Calculated properties

La2RhIn3 (Pmm2) was studied in DFT (r2SCAN), where its mean Bader basin volume (La) equals 24.1 Å³, its mean Bader basin volume (Rh) equals 26.2 Å³ and its mean Bader basin volume (In) equals 29.1 Å³. Within DFT (r2SCAN), BiIrO4 (C2/c) is found to have a mean Bader basin volume (Bi) of 17.5 Å³, a mean Bader basin volume (Ir) of 11.3 Å³ and a mean Bader basin volume (O) of 11.3 Å³. Ti3Ru2Au (P4/mmm) was studied in DFT (r2SCAN), where its mean Bader basin volume (Ti) equals 9.6 Å³, its mean Bader basin volume (Ru) equals 20.1 Å³ and its mean Bader basin volume (Au) equals 22.7 Å³. cubic Ti2C was studied in DFT (r2SCAN), where its mean Bader basin volume (Ti) equals 13.2 Å³ and its mean Bader basin volume (C) equals 13.7 Å³. Within DFT (r2SCAN), ZrNbHgC (P-3m1) is found to have a mean Bader basin volume (Zr) of 13.9 Å³, a mean Bader basin volume (Nb) of 14.0 Å³, a mean Bader basin volume (Hg) of 26.7 Å³ and a mean Bader basin volume (C) of 13.1 Å³. BaIn11Ga (C2/m) was studied in DFT (r2SCAN), where its mean Bader basin volume (Ba) equals 30.5 Å³, its mean Bader basin volume (In) equals 27.8 Å³ and its mean Bader basin volume (Ga) equals 21.7 Å³. ZrIrGe (Pnma) was studied in DFT (r2SCAN), where its mean Bader basin volume (Zr) equals 13.6 Å³, its mean Bader basin volume (Ir) equals 21.2 Å³ and its mean Bader basin volume (Ge) equals 15.5 Å³. Within DFT (r2SCAN), YbCo2Si2 (I4/mmm) is found to have a mean Bader basin volume (Yb) of 14.2 Å³, a mean Bader basin volume (Co) of 13.7 Å³ and a mean Bader basin volume (Si) of 14.8 Å³. Within r2SCAN+rVV10, Sr5Si2As6 (Pbam) is found to have a mean Bader basin volume (Sr) of 19.6 Å³, a mean Bader basin volume (Si) of 17.0 Å³ and a mean Bader basin volume (As) of 36.0 Å³. Li2In2GeSe6 (Cc) was studied in r2SCAN+rVV10, where its mean Bader basin volume (Li) equals 4.2 Å³, its mean Bader basin volume (In) equals 20.0 Å³, its mean Bader basin volume (Ge) equals 14.5 Å³ and its mean Bader basin volume (Se) equals 36.7 Å³. NbVIrPt (Pmmm) was studied in DFT (r2SCAN), where its mean Bader basin volume (Nb) equals 12.6 Å³, its mean Bader basin volume (V) equals 9.8 Å³, its mean Bader basin volume (Ir) equals 18.9 Å³ and its mean Bader basin volume (Pt) equals 18.9 Å³. SrZnF6 (P-1) was studied in DFT (r2SCAN), where its mean Bader basin volume (Sr) equals 16.4 Å³, its mean Bader basin volume (Zn) equals 8.3 Å³ and its mean Bader basin volume (F) equals 13.3 Å³. Within r2SCAN+rVV10, C12H18N4O (P-1) is found to have a mean Bader basin volume (C) of 9.4 Å³, a mean Bader basin volume (H) of 6.2 Å³, a mean Bader basin volume (O) of 15.8 Å³ and a mean Bader basin volume (N) of 11.6 Å³. Within DFT (r2SCAN), Na2Al2O(BO3)2 (Cc) is found to have a mean Bader basin volume (Na) of 8.8 Å³, a mean Bader basin volume (Al) of 3.5 Å³, a mean Bader basin volume (B) of 1.6 Å³ and a mean Bader basin volume (O) of 17.4 Å³. Within r2SCAN+rVV10, NiPtTe2 (P3m1) is found to have a mean Bader basin volume (Ni) of 11.8 Å³, a mean Bader basin volume (Pt) of 20.8 Å³ and a mean Bader basin volume (Te) of 28.5 Å³. Y2Ni4CuAs3 (P-4m2) was studied in DFT (r2SCAN), where its mean Bader basin volume (Y) equals 14.7 Å³, its mean Bader basin volume (Ni) equals 13.3 Å³, its mean Bader basin volume (Cu) equals 13.6 Å³ and its mean Bader basin volume (As) equals 19.1 Å³. Within DFT (r2SCAN), CaRu2GeN (Cmcm) is found to have a mean Bader basin volume (Ca) of 12.5 Å³, a mean Bader basin volume (Ru) of 17.8 Å³, a mean Bader basin volume (Ge) of 16.1 Å³ and a mean Bader basin volume (N) of 12.9 Å³. Y6Sb3As2Se (C2/m) was studied in r2SCAN+rVV10, where its mean Bader basin volume (Y) equals 16.2 Å³, its mean Bader basin volume (Sb) equals 40.3 Å³, its mean Bader basin volume (As) equals 34.9 Å³ and its mean Bader basin volume (Se) equals 33.5 Å³. Within r2SCAN+rVV10, C13H10FNO4S (Pc) is found to have a mean Bader basin volume (C) of 10.7 Å³, a mean Bader basin volume (H) of 5.9 Å³, a mean Bader basin volume (O) of 16.7 Å³, a mean Bader basin volume (N) of 7.0 Å³, a mean Bader basin volume (S) of 6.8 Å³ and a mean Bader basin volume (F) of 15.2 Å³. Y2OSeF2 (P6_3/m) was studied in DFT (r2SCAN), where its mean Bader basin volume (Y) equals 12.8 Å³, its mean Bader basin volume (O) equals 12.5 Å³, its mean Bader basin volume (Se) equals 30.3 Å³ and its mean Bader basin volume (F) equals 12.9 Å³. Within DFT (r2SCAN), Ba5Sn2 (C2/c) is found to have a mean Bader basin volume (Ba) of 38.6 Å³ and a mean Bader basin volume (Sn) of 66.4 Å³. Within DFT (r2SCAN), Ba3Pb2ThO9 (P-3m1) is found to have a mean Bader basin volume (Ba) of 24.8 Å³, a mean Bader basin volume (Pb) of 13.2 Å³, a mean Bader basin volume (Th) of 17.0 Å³ and a mean Bader basin volume (O) of 15.0 Å³. Within DFT (r2SCAN), MgNi2Al3 (P4/mmm) is found to have a mean Bader basin volume (Mg) of 6.7 Å³, a mean Bader basin volume (Ni) of 18.7 Å³ and a mean Bader basin volume (Al) of 13.3 Å³. Hf2ZrFeCu2Al3 (Amm2) was studied in DFT (r2SCAN), where its mean Bader basin volume (Hf) equals 15.1 Å³, its mean Bader basin volume (Zr) equals 14.9 Å³, its mean Bader basin volume (Fe) equals 24.7 Å³, its mean Bader basin volume (Cu) equals 22.0 Å³ and its mean Bader basin volume (Al) equals 10.5 Å³.